DFT results

crystal & space group & system & theory & result \\
\hline
(11$\bar{2}$0)-oriented HfZr$_2$S$_6$ surface & P$\bar{3}$m1 & 9.3-Å-thick slab & DFT-LDA & mean nearest-neighbor separation 2.468 Å; slab thickness between the outermost nuclei 8.577 Å; smallest interatomic separation 2.453 Å \\
SrIn2 & - & (10-10) film, about 9 Å thick, with Hg for the outermost In & GGA-PBEsol & mean nearest-neighbor separation 3.148 Å; geometric thickness (center to center of the outermost atoms) 7.472 Å; nearest-neighbour distance from a substitution site to the rest of the slab 3.090 Å \\
ordered In$_{0.5}$Ga$_{0.5}$Se & P$\bar{3}$m1 & sheet, 3-layer-thick film & PBE+D3(BJ) & mean nearest-neighbor separation 2.571 Å; geometric thickness (center to center of the outermost atoms) 21.51 Å; average layer-to-layer distance 8.196 Å \\
(111)-oriented Pd surface & - & 15.7-Å-thick slab & GGA-PBEsol & mean nearest-neighbor separation 2.741 Å; slab thickness between the outermost nuclei 13.43 Å; smallest interatomic separation 2.739 Å \\